According to PET-MAD-S 1.6 (machine-learned potential), ZrTiN2 (C2/m) (-4.5% uniaxial strain along [001], other dimensions held) has an energy relative to the unstrained structure of 30.75 meV/atom and a uniaxial stress σ (positive in tension) of -21.19 GPa.
At the r²SCAN level, MgCdZn4O6 (Cm) (+5.4% shear strain between [001] and [010]) shows an energy relative to the unstrained structure of 4.022 meV/atom and a stress in shear of 1.920 GPa.
According to MACE-MPA-0 (machine-learned potential), hexagonal cadmium(II) selenide (+1.5% uniaxial strain along [0001]) has an energy relative to the unstrained structure of 1.140 meV/atom and a uniaxial stress σ (positive in tension) of 0.810 GPa.
According to PET-MAD-S 1.6 (machine-learned potential), Ga3PAs2 (P63mc) (+1.6% biaxial strain in the (10-10) plane) has an energy relative to the unstrained structure of 5.379 meV/atom and a mean in-plane normal stress in the tension-positive convention of 2.347 GPa.